With RPBE//r2SCAN+rVV10, we obtain for the reaction LaCp3 → C15H14La* + H* (by C-H scission, with the H going to the surface's N; LaCp3 = tris(cyclopentadienyl)lanthanum) on bare TiN(100) surface (1.16 nm² supercell) (remark: not checked against measurements) a ΔEr for forming the adsorbed products from the non-interacting reactants of 1.81 eV.

With HSE06-D3(BJ)//r2SCAN+rVV10, we obtain for the reaction MoO2Cl2 → MoO2Cl(H)* + Cl* (addition of the surface's O-H to its oxo ligand, with what it took from the surface in brackets, in which further bonds part too) on aminated (001) surface of monoclinic HfO2 with bridging NH2 and OH densities of 3.8 and 3.8 nm⁻², respectively (1.06 nm² supercell) (remark: not checked against measurements; other bonds change too; the slab has a lower form) a ΔEr for forming the adsorbed products from the non-interacting reactants of -1.83 eV.

Calculations on the reaction C2H5S* → C2H4 + SH* at a full inhibitor layer of diethyl disulfide (bound by Et2S2 → 2 C2H5S*; 2.7 per nm²) on bare W(110) (1.48 nm² cell) with r2SCAN+rVV10 (remark: this method missed its lab check on layers' densities and losses; the product isn't quite the equation's) yield a reaction energy before product desorption of 1.15 eV and a reaction energy with products at infinite separation of 1.30 eV.

Calculations on the reaction Hf(NEtMe)4 → C12H31HfN4* + H* (by C-H scission, on the surface's metal atoms; Hf(NEtMe)4 = tetrakis(ethylmethylamido)hafnium) on Mo(110) with a (2×1) array of threefold-coordinated O adatoms at a coverage of 0.5 ML (1.12 nm² supercell) with RPBE//r2SCAN+rVV10 (remark: not checked against measurements; other bonds change too) yield a ΔEr for forming the adsorbed products from the non-interacting reactants of 1.38 eV.